First-principles data

At the GGA-PBEsol level, the (100) surface of B11 TiAg in P4/nmm (8.6 Å film) shows a γ_surf of 1.84 J m-2.
At the r²SCAN level, the (11-20) face of Al2InAsSb2 in #156 (6.6 Å thick layer) (remark: doubtful: it includes the strain energy of another functional's geometry) shows a γ_surf of 0.57 J m-2.
At the r²SCAN level, the (100) surface of Pt5PdSi3 in C2 (6.1 Å film) (remark: doubtful: it includes the strain energy of another functional's geometry) shows a γ_surf of 1.47 J m-2.
At the r²SCAN level, the (110) face of SnTiS4 in #74 (10.2 Å thick layer) (remark: doubtful: it includes the strain energy of another functional's geometry) shows a γ_surf of 0.34 J m-2.
At the rigid-ion Morse (force field) level, the (10-10) face of Al3ScO6 in #164 (8.2 Å thick layer) shows a γ_surf of 1.92 J m-2.
According to PET-OMat-S+D3(BJ) (machine-learned potential), the (0001) face of A-type scandia (16.7 Å thick layer) has a γ_surf of 0.83 J m-2.
At the rigid-ion Morse (force field) level, the (100) face of tetragonal rutile tin dioxide (11.9 Å thick layer) shows a γ_surf of 2.20 J m-2.
According to PET-MAD-S 1.6 (machine-learned potential), the (11-20) face of Ta3TiC3 in #160 (6.1 Å thick layer) has a γ_surf of 3.71 J m-2.
According to GGA-PBE, the (110) face of ordered Sc0.25In0.25Al0.5N in #74 (10.8 Å thick layer) (remark: doubtful: it includes the strain energy of another functional's geometry) has a γ_surf of 0.93 J m-2.
According to PET-OMat-S (machine-learned potential), the (001) face of orthorhombic nickel germanide (11.5 Å thick layer) has a γ_surf of 1.25 J m-2.
According to rev-vdW-DF2, the (100) face of CsCNS in #62 (7.9 Å thick layer) (remark: doubtful: it includes the strain energy of another functional's geometry) has a γ_surf of 0.23 J m-2.
According to SevenNet-l3i5 (machine-learned potential), the (010) face of monoclinic TaBiBa2O6 (12.1 Å thick layer) has a γ_surf of 0.55 J m-2.
According to r²SCAN, the (100) face of tetragonal rutile vanadium dioxide (9.1 Å thick layer) (remark: doubtful: it includes the strain energy of another functional's geometry) has a γ_surf of 0.76 J m-2.
According to vdW-DF-C09, the (010) face of brannerite-type cadmium metavanadate in #12 (5.3 Å thick layer) (remark: doubtful: it includes the strain energy of another functional's geometry) has a γ_surf of 0.92 J m-2.
At the GGA-PBEsol level, the (001) face of Al12Mn in #204 (11.1 Å thick layer) shows a γ_surf of 1.33 J m-2.
At the MACE-MPA-0 (machine-learned potential) level, the (0001) surface of corundum-type In2O3 in R-3c (4.9 Å film) shows a γ_surf of 1.15 J m-2.
At the GGA-PBEsol level, the (110) face of inverse Heusler AlCoMn2 in #216 (4.0 Å thick layer) shows a γ_surf of 2.78 J m-2.
At the GGA-PBEsol level, the (001) surface of Al2Si2O7 in C2/c (4.4 Å film) shows a γ_surf of 1.53 J m-2.
At the PET-OMat-S (machine-learned potential) level, the (110) face of MoGeSi in #107 (9.2 Å thick layer) shows a γ_surf of 1.68 J m-2.
At the LDA (VWN) level, the (001) face of rock salt zinc oxide in #225 (10.7 Å thick layer) (remark: doubtful: it includes the strain energy of another functional's geometry) shows a γ_surf of 1.00 J m-2.
At the GGA-PBE level, the (11-20) surface of SnSeTe in P3m1 (8.3 Å film) (remark: doubtful: it includes the strain energy of another functional's geometry) shows a γ_surf of 0.30 J m-2.
At the r²SCAN level, the (010) face of ordered Ga0.2Al0.8As0.2Sb0.8 in #1 (6.5 Å thick layer) shows a γ_surf of 0.69 J m-2.
According to GGA-PBEsol, the (11-20) face of ordered Mg0.5Zn0.5O in #166 (6.0 Å thick layer) has a γ_surf of 1.85 J m-2.
In the lab, TiO2 (rutile, P42/mnm) shows a mean surface energy of 2.2 J/m² (anhydrous surface). According to Buckingham (force field), the (010) surface of TiO2-II in Pbcn (8.4 Å film) has a γ_surf of 1.84 J m-2.
According to GGA-PBEsol, the (100) face of TeSe in #5 (22.3 Å thick layer) has a γ_surf of 0.51 J m-2.
According to PET-OMat-S (machine-learned potential), the (100) face of TiAl3-type InPd3 in #139 (6.1 Å thick layer) has a γ_surf of 1.28 J m-2.
According to MACE-MPA-0 (machine-learned potential), the (010) face of Li2SbNbO6 in #38 (6.6 Å thick layer) has a γ_surf of 0.14 J m-2.
At the PBE+D4 level, the (010) face of H-lanthanum borate in #11 (5.1 Å thick layer) (remark: doubtful: it includes the strain energy of another functional's geometry) shows a γ_surf of 1.15 J m-2.
According to GGA-PBEsol, the (100) surface of NbNiAl2 in I-4m2 (7.5 Å film) has a γ_surf of 2.01 J m-2.
At the PET-OMat-S (machine-learned potential) level, the (100) face of ZnPdMg4 in #12 (10.1 Å thick layer) shows a γ_surf of 0.66 J m-2.
At the AM05 level, the (010) face of SnPb2Se2Te in #44 (6.2 Å thick layer) (remark: doubtful: it includes the strain energy of another functional's geometry) shows a γ_surf of 0.14 J m-2.
According to SevenNet-0+D3(BJ) (machine-learned potential), the (001) face of ZnMg2O3 in #71 (13.6 Å thick layer) has a γ_surf of 2.50 J m-2.